At the DFT (r2SCAN) level, an In atom (with a share of the trapped electrons; neighbours O at 2.16, 2.23, 2.32 and 2.39 Å; nearest metal Ga at 3.30 Å; 3.45 Å from the defect) at interstitial H (charge -1; as a hydroxyl; nearest metals Ga at 2.4 Å, Ga at 2.5 Å, Ga at 2.7 Å, In at 2.8 Å and Ga at 2.9 Å) in InGaZnO4 with an amorphous structure (remark: such values missed their lab check, which had only other elements; a learned potential made the glass; it may ionize in a larger cell; metals trap two of the electrons, and in HSE06 such forms are almost never as stable as charge +1) shows a ¹¹⁵In nuclear quadrupole coupling constant (C_Q) of -216 MHz and an EFG asymmetry parameter η of 0.21.